Calculated properties

ScAgCuMg (F-43m) by HSE -> V/N 18 Å³/atom
HgB2C8N8 (P-3m1) by HSE06+D3 -> V/N 17 Å³/atom
Hf2Pt2AlSb (I-42d) by GGA-PBEsol -> V/N 20 Å³/atom
Na2Pt2P2S7O (Cm) by r²SCAN -> V/N 23 Å³/atom
Ti2Ru (P-3m1) by GGA-PBEsol -> V/N 15 Å³/atom
Ru2SiP (P4/mmm) by PET-MAD-S 1.6 (machine-learned potential) -> V/N 12 Å³/atom
SrCa3Te4 (Cmmm) by r2SCAN+D3(BJ)-ATM -> V/N 33 Å³/atom
Na2MgSiSe4 (I-42m) by MACE-MPA-0 (machine-learned potential) -> V/N 24 Å³/atom